Calculations on Mo(PF3)6(ads) → Mo(PF3)5(ads) + PF3(ads) on O-covered Mo(110), initial O coverage 6.8 atoms nm⁻² (cell cross-section 1.75 nm^2) with r2SCAN+rVV10//rev-vdW-DF2 (remark: the same calculation in rev-vdW-DF2 missed its lab check on clean surfaces' barriers; the clean surface's cell may differ in width; the clean surface's value is doubtful) yield a ΔETS relative to the clean surface (gas-phase reference for both) of 0.39 eV.
With DFT-HSE06, we obtain for La on Zr's site next to Nb on Zr's site in monoclinic ZrO2 (space group P21/c) (charge +1, spin 1/2, about C1 symmetry, nucleus: Zr with 7 O at 2.03 to 2.32 Å, 2.23 Å from the atom with the most spin) (remark: a lower, rearranged state exists; the isotropic part lacks core polarization) an axial hyperfine parameter b of ⁹¹Zr (defined by A∥ = a + 2b) of -3.31 MHz.
Calculations on C on O's site with added H near the interface of amorphous SiO2 on amorphous InGaZnO4 (model 2) (3.4 Å into the amorphous InGaZnO4 from interface 2) with HISS (remark: one site in one model; includes a wider rearrangement of the stack; an unsure charge correction; its depth differs with its charge; the passivant doesn't stay bonded at the defect; not checked against measurements) yield a dissociation energy for release of a free H atom, EF = E_VBM of a-InGaZnO4 of 5.95 eV and a binding energy Eb referenced to an isolated H atom, positive for a bound state, for the Fermi level at the middle of the amorphous InGaZnO4 band gap of 4.17 eV.
Calculations on an antiparallel CdCl2/SnSe2 heterobilayer (CdCl2 on top) in AbC CbA stacking (stacking listed bottom to top, anions in uppercase, layers strained to a common in-plane lattice constant) with HSE06-D3(BJ) on r2SCAN+rVV10 geometries (remark: not checked against measurements) yield an electrostatic potential of the top vacuum region relative to the bottom one of 38.7 mV.
Calculations on C on O's site with added F near the interface of amorphous Al2O3 on amorphous InGaZnO4 (1.2 Å into the amorphous InGaZnO4 from interface 1) with DFT-r2SCAN (remark: one site in one model; one charge is only metastable; includes a wider rearrangement of the stack; an unsure charge correction; its depth differs with its charge; the same calculation in HSE06 missed its lab check) yield a defect level (+5/+4) above EV of a-InGaZnO4 of 4.03 eV.
With harmonic transition-state theory on RPBE//rev-vdW-DF2, we obtain for the reaction Cu(P(CH3)3)(Cp)* → Cu(Cp)* + P(CH3)3* on Cu(111) (remark: the reactant is unbound in this method, so this means little) a log10 kf(200 °C) in s⁻¹ of 6.2, a log10 kf(300 °C) in s⁻¹ of 7.1 and a log10 kf(400 °C) in s⁻¹ of 7.8.
With DFT-r2SCAN, we obtain for an O atom (bonded to 4 Zn; 2.99 Å from the defect) at an O vacancy (charge +2; the missing O was bonded to 1 In and 4 Zn; nearest metals Zn at 2.0 Å, Zn at 2.1 Å, Zn at 2.3 Å, In at 2.4 Å and Zn at 3.0 Å) in amorphous In-Zn oxide (In:Zn = 1:3) (remark: such values missed their lab check; a learned potential made the glass; includes a lasting rearrangement of the glass; the sign means little, as η is near 1) a ¹⁷O quadrupole coupling constant (C_Q) of -2.47 MHz and a quadrupole asymmetry parameter η of 0.96.
With PBEsol ΔSCF on r2SCAN+rVV10 geometries, we obtain for a Cl atom (in Cl2MoO; bonded to Mo, and to Ti of the surface; Cl-Mo 2.41 Å, Cl-surface Ti 2.46 Å) of reacted MoOCl4 (split into Cl2Mo (on Si and Ti), O (on Si and Ti) and 2 × Cl (on Ti)) on pristine (001) facet of C54-type TiSi2 (adsorbate coverage of 0.64 per nm²) (remark: not checked against measurements; the thin slab distorts; the surface is metastable, as it has a lower form; other products may be lower) a BE(Cl 2p3/2) + Φ(adsorbate-free surface) − BE(Cl 2p3/2, Cl bonded to Mo in MoOCl4 gas) of -2.94 eV.
Calculations on a C monovacancy complexed with substitutional vanadium on the Si site in 4H-silicon carbide (space group P63mc) (on the hexagonal C and hexagonal Si sites, net moment 2 μB at charge +1 and 1 μB at charge 0) with DD-r2SCAN (remark: the spin is unsure; such values missed their lab check) yield an emission bandwidth at 0 K for hole capture by a center of charge 0 of 0.39 eV.
With r2SCAN ΔSCF on r2SCAN+rVV10 geometries, we obtain for a surface O atom (bonded to 5 La; 3.3 Å below the adsorbate-free surface's top heavy atom) beside reacted HCOOH (split into CHO2 (on La) and H (on O)) on (0001)-oriented hexagonal La2O3 with a hydroxylated surface carrying 10.0 OH sites per nm² (adsorbate coverage of 0.83 per nm²) (remark: its lab check passed, but had no case like this; one of several forms of this termination; the surface is metastable, as it has a lower form; the substrate's O line converged slowly; other products may be lower; a little less sure, as it converged slowly) an O 1s relative binding energy (substrate line set to zero) of -0.27 eV and a core-hole screening contribution to the O 1s BE shift relative to the substrate signal of -0.16 eV.
With RPBE//rev-vdW-DF2, we obtain for the elementary step cyclo[C(CH2CH3)(SiCl)CHCHCHCH]* → cyclo[C(CH2CH3)(Si)CHCHCHCH]* + Cl* on the Co/Si-terminated CoSi2(110) surface a forward barrier Ea,fwd, referenced to the adsorbed reactant of 0.40 eV.
With r2SCAN+rVV10, we obtain for a C atom (bonded to 2 H and 2 C) of intact adsorbed Si(nPr)Cl3 on hydroxylated anatase TiO2(001), with 4.7 terminal OH per nm² (coverage 0.78 per nm²) (remark: the real surface's full reconstruction is left out) a bond length d(C-H) of 1.09 Å, a minimum bond distance r_min(C–C) of 1.52 Å, a maximum bond distance r_max(C–C) of 1.53 Å and a height z (z = 0 at the top heavy atom of the adsorbate-free surface) of 2.0 Å.